{"compound": "a-GaZnO (Ga:Zn = 2:1)", "system": "Ga atom (with a share of the trapped electrons; neighbours O at 1.86, 1.94 and 1.95 Å; nearest metal Ga at 2.53 Å; 1.42 Å from the defect) at an O vacancy with one H 2.6 Å away (charge -1; as H on metal; the missing O was bonded to 3 Ga; the metals nearest to the vacant site are Ga at 1.4 Å, Ga at 1.6 Å, Ga at 2.2 Å, Ga at 3.4 Å and Zn at 3.4 Å)", "method": "r²SCAN ΔSCF", "remark": "not checked against measurements; a learned potential made the glass; metals trap two of the electrons; without the cell's charged background, about 0.2 eV higher per unit of positive charge", "Ga 2p core-level binding energy shift relative to the Ga average in the defect-free film [eV]": -0.50}
{"compound": "amorphous In-Ga-Zn oxide (In:Ga:Zn = 1:1:2)", "system": "Ga atom (neighbours O at 1.86, 1.93, 2.01 and 2.02 Å; H at 1.64 Å; nearest metal Zn at 3.11 Å; 1.64 Å from the defect) at interstitial H (charge -1; as H on metal; nearest metals Ga at 1.6 Å, In at 2.2 Å, Zn at 2.6 Å, Zn at 2.7 Å and Ga at 3.6 Å)", "method": "r²SCAN ΔSCF", "remark": "not checked against measurements; a learned potential made the glass; usually not the lowest form at this charge; includes a lasting rearrangement of the glass; without the cell's charged background, about 0.2 eV higher per unit of positive charge", "Ga 2p core-level binding energy shift relative to the Ga average in the defect-free film [eV]": -0.20}
{"compound": "amorphous In-Ga oxide (In:Ga = 3:1)", "system": "Ga atom (neighbours O at 1.82, 1.85 and 1.86 Å; H at 1.56 Å; nearest metal Ga at 3.02 Å; 1.56 Å from the defect) at an O vacancy holding one H (charge +1; as H on metal; the missing O was bonded to 2 In and 2 Ga; nearest metals Ga at 1.9 Å, In at 2.3 Å, Ga at 2.4 Å, In at 2.5 Å and Ga at 3.4 Å)", "method": "LAK ΔSCF on r²SCAN geometries", "remark": "not checked against measurements; a learned potential made the glass; the structure isn't a minimum in HSE06; includes a lasting rearrangement of the glass; without the cell's charged background, about 0.2 eV higher per unit of positive charge", "Ga 2p core-level binding energy shift relative to the Ga average in the defect-free film [eV]": -0.11}
{"compound": "a-In–Ga–Zn–O with cation ratio In:Ga:Zn = 1:3:6", "system": "Ga atom (neighbours O at 1.82, 1.83, 1.85 and 1.87 Å; nearest metal Zn at 3.05 Å), defect-free, quenched sample 6", "method": "LAK ΔSCF on r²SCAN geometries", "remark": "not checked against measurements; a learned potential made the glass", "Ga 2p core-level binding energy shift relative to the Ga average in the defect-free film [eV]": -0.30}
{"compound": "a-GaZnO (Ga:Zn = 1:1)", "system": "Ga atom (neighbours O at 1.85, 1.85 and 1.92 Å; H at 1.54 Å; nearest metal Ga at 3.08 Å; 1.54 Å from the defect) at an O vacancy holding two H (charge 0; as two H on metals; the missing O was bonded to 2 Ga and 1 Zn; nearest metals Ga at 1.7 Å, Ga at 2.9 Å, Ga at 3.1 Å, Zn at 3.6 Å and Ga at 3.7 Å)", "method": "r²SCAN ΔSCF", "remark": "not checked against measurements; a learned potential made the glass; includes a lasting rearrangement of the glass", "Ga 2p core-level binding energy shift relative to the Ga average in the defect-free film [eV]": -0.20}
{"compound": "Si3N4 on the polar faces of GaN", "system": "Ga atom (bonded to 1 H at 1.76 Å and 4 N at 2.00 to 2.01 Å; bonded to the added H; 4.0 Å into the GaN from the interface at the N face (000-1) of GaN) at interstitial H (charge -1; 4.6 Å into the GaN from the interface at the N face (000-1) of GaN) in a stack", "method": "HSE06 ΔSCF", "remark": "atoms' shifts narrowly missed their lab check; one small model of the interface", "change in the same atom's Ga 2p binding energy on introducing the defect [eV]": -0.78}
{"compound": "slab of GaN with SiO2-covered polar faces", "system": "Ga atom (bonded to 3 N at 1.87 to 1.89 Å; 3.1 Å from the defect's centre; 1.1 Å into the GaN from the interface at the Ga face (0001) of GaN) at an O vacancy with added F (charge +1; 1.0 Å into the amorphous SiO2 from the interface at the Ga face (0001) of GaN) in a stack", "method": "PBEsol ΔSCF on HSE06 geometries", "remark": "atoms' shifts narrowly missed their lab check; one small model of the interface", "change in the same atom's Ga 2p binding energy on introducing the defect [eV]": 0.69, "initial-state contribution to the Ga 2p core-level shift relative to the same atom without the defect [eV]": 0.85, "final-state relaxation contribution to the Ga 2p BE shift vs. the same atom with no defect [eV]": -0.16}
{"compound": "amorphous In-Ga oxide (In:Ga = 2:1)", "system": "Ga atom (neighbours O at 1.87, 1.89, 1.90 and 1.93 Å; H at 1.86 Å; nearest metal In at 3.12 Å; 1.86 Å from the defect) at an O vacancy holding one H (charge -1; as H on metal; the missing O was bonded to 2 In and 1 Ga; nearest metals Ga at 1.9 Å, In at 2.1 Å, In at 2.3 Å, In at 3.2 Å and Ga at 3.3 Å)", "method": "LAK ΔSCF on r²SCAN geometries", "remark": "not checked against measurements; a learned potential made the glass; metals trap two of the electrons, and in HSE06 such forms are almost never as stable as charge +1; without the cell's charged background, about 0.2 eV higher per unit of positive charge", "Ga 2p core-level binding energy shift relative to the Ga average in the defect-free film [eV]": -0.08}
{"compound": "a-SiO2 on a-InGaZnO4 (model 2)", "system": "Ga atom (bonded to 4 O at 1.80 to 1.89 Å; 3.4 Å from the defect's centre; 3.4 Å into the amorphous InGaZnO4 from the interface) at an O vacancy with added F (charge +1; 4.0 Å into the amorphous InGaZnO4 from the interface) in a stack", "method": "r²SCAN ΔSCF on HSE06 geometries", "remark": "atoms' shifts narrowly missed their lab check; one small model of the interface; includes a wider rearrangement of the stack; atoms move off their sites", "change in the same atom's Ga 2p binding energy on introducing the defect [eV]": 0.30}
{"compound": "α-Al2O3", "space_group": "#167", "system": "Ga–Hf defect pair (Ga_Al–Hf_Al), charge +1, atom: Ga with 6 O at 1.88 to 2.11 Å, part of the defect", "method": "r²SCAN ΔSCF", "remark": "such values missed their lab check, which had only other elements", "Ga 2p core-level binding energy shift relative to substitutional Ga on the Al site in charge state 0 [eV]": 0.59, "initial-state contribution to the Ga 2p core-level shift relative to substitutional Ga on the Al site in charge state 0 [eV]": 0.64, "final-state contribution to the Ga 2p core-level shift relative to Ga on the Al site in charge state 0 [eV]": -0.05}
{"compound": "amorphous InGaZnO4 of low density (4.75 g/cm³)", "system": "Ga atom (neighbours O at 1.81, 1.84 and 1.92 Å; H at 1.63 Å; nearest metal Zn at 2.95 Å; 1.63 Å from the defect) at an O vacancy with one H 4.1 Å away (charge +1; as H on metal; the missing O was bonded to 2 Ga and 1 Zn; the metals nearest to the vacant site are Zn at 2.0 Å, Ga at 2.5 Å, Ga at 3.3 Å, In at 3.6 Å and In at 3.7 Å)", "method": "LAK ΔSCF on r²SCAN geometries", "remark": "not checked against measurements; a learned potential made the glass; includes a lasting rearrangement of the glass; without the cell's charged background, about 0.2 eV higher per unit of positive charge", "Ga 2p core-level binding energy shift relative to the Ga average in the defect-free film [eV]": 0.49}
{"compound": "a-InGaO (In:Ga = 1:2)", "system": "Ga atom (neighbours O at 1.81, 1.84, 1.86 and 1.90 Å; nearest metal Ga at 2.70 Å; 3.43 Å from the defect) at an O vacancy (charge +2; the missing O was bonded to 1 In and 2 Ga; nearest metals Ga at 2.1 Å, In at 2.1 Å, Ga at 2.2 Å, Ga at 2.6 Å and Ga at 3.4 Å)", "method": "HSE06 ΔSCF on r²SCAN geometries", "remark": "not checked against measurements; a learned potential made the glass; without the cell's charged background, about 0.2 eV higher per unit of positive charge", "Ga 2p core-level binding energy shift relative to the Ga average in the defect-free film [eV]": 0.43}
{"compound": "a-In–Ga–Zn–O with cation ratio In:Ga:Zn = 3:1:1", "system": "Ga atom (neighbours O at 1.88, 1.93, 1.95, 1.95 and 1.98 Å; nearest metal Zn at 2.90 Å; 2.38 Å from the defect) at interstitial H (charge +1; as a hydroxyl; nearest metals Ga at 2.4 Å, In at 2.6 Å, Ga at 2.6 Å, In at 2.9 Å and In at 2.9 Å)", "method": "r²SCAN ΔSCF", "remark": "not checked against measurements; a learned potential made the glass; without the cell's charged background, about 0.2 eV higher per unit of positive charge", "Ga 2p core-level binding energy shift relative to the Ga average in the defect-free film [eV]": 0.05}
{"compound": "a-In–Ga–Zn–O with cation ratio In:Ga:Zn = 1:3:2", "system": "metal with a share of the trapped electrons at an O vacancy holding one H (charge -1; with two electrons trapped on metals)", "method": "LAK ΔSCF on r²SCAN geometries", "remark": "not checked against measurements; a learned potential made the glass; without the cell's charged background, about 0.2 eV higher per unit of positive charge; some sites may ionize in a larger cell; some sites aren't minima in HSE06; some sites include a lasting rearrangement of the glass; most sites are probably less stable than at charge +1", "mean Ga 2p core-level binding-energy shift over 22 Ga sites (relative to the Ga mean in the defect-free film) [eV]": -0.55, "lowest shift in Ga 2p core-electron binding energy (ΔCEBE) among 22 gallium sites, measured from the gallium mean in the defect-free film [eV]": -1.36, "Ga 2p binding energy minus its mean over Ga atoms in the defect-free film, highest of 22 sites where the atom in question is Ga [eV]": 0.09}
{"compound": "amorphous In-Ga-Zn oxide (In:Ga:Zn = 3:1:2)", "system": "metal with a share of the trapped electrons at an O vacancy holding one H (charge -1; with two electrons trapped on metals)", "method": "r²SCAN ΔSCF", "remark": "not checked against measurements; a learned potential made the glass; without the cell's charged background, about 0.2 eV higher per unit of positive charge; most sites may ionize in a larger cell; some sites aren't minima in HSE06; most sites are probably less stable than at charge +1", "mean Ga 2p core-level binding-energy shift over 6 Ga sites (relative to the Ga mean in the defect-free film) [eV]": -0.56, "lowest shift in Ga 2p core-electron binding energy (ΔCEBE) among 6 gallium sites, measured from the gallium mean in the defect-free film [eV]": -0.80, "Ga 2p binding energy minus its mean over Ga atoms in the defect-free film, highest of 6 sites where the atom in question is Ga [eV]": -0.35}
{"compound": "amorphous Ga2O3", "system": "Ga atom (neighbours O at 1.86, 1.96, 1.98 and 2.14 Å; H at 1.62 Å; nearest metal Ga at 3.07 Å; 1.62 Å from the defect) at interstitial H (charge -1; as H on metal; nearest metals Ga at 1.6 Å, Ga at 1.9 Å, Ga at 2.9 Å, Ga at 3.0 Å and Ga at 3.4 Å)", "method": "LAK ΔSCF on r²SCAN geometries", "remark": "not checked against measurements; a learned potential made the glass; usually not the lowest form at this charge; includes a lasting rearrangement of the glass; without the cell's charged background, about 0.2 eV higher per unit of positive charge", "Ga 2p core-level binding energy shift relative to the Ga average in the defect-free film [eV]": -0.32}